Compound  Space group  Case  Functional  Result
TlPdCsAs<sub>2</sub>  Cmcm  temperature: 300  Boltzmann equation in PET-OMAD, on a structure that the potential relaxed and DFT didn't  average lattice thermal conductivity at 300 K from the Boltzmann transport equation with a machine-learned potential 0.42 W/(m·K); highest principal lattice thermal conductivity at 300 K from the Peierls–Boltzmann equation with a machine-learned force field 0.51 W/(m·K); lowest directional lattice thermal conductivity at 300 K from the Boltzmann transport equation with a machine-learning interatomic potential 0.36 W/(m·K); κ<sub>L</sub> anisotropy (max/min) at 300 K from the phonon BTE with an ML potential 1.42; average isotopically pure lattice thermal conductivity at 300 K (BTE, machine-learning potential) 0.42 W/(m·K); avg. phonon linewidth/frequency (300 K, BTE, ML potential) 6.0 %
HgAsO3  P63/mcm  -  r2SCAN+rVV10, averaged at 300 K  average hole effective mass 0.80 m_0
O3-CrLiO<sub>2</sub>  -  -  a learned potential, quasi-harmonic to first order, on a structure that the potential relaxed and DFT didn't  direction-averaged linear CTE at 300 K (MLIP) 12.7 10⁻⁶/K; thermodynamic Grüneisen parameter at 300 K computed with a machine-learned interatomic potential 1.43; constant-volume temperature derivative of pressure at 300 K from a machine-learned force field 5.01 MPa/K; linear thermal expansion coefficient along the a axis at 300 K from a machine-learning potential 9.2 10⁻⁶/K; b-axis CTE at 300 K (ML potential) 9.2 10⁻⁶/K; axial thermal expansivity (1/c)(dc/dT) at 300 K from an ML potential 19.7 10⁻⁶/K
YLiCl<sub>4</sub>  P2/c  -  r2SCAN+rVV10  formation energy per atom -2.48 eV/atom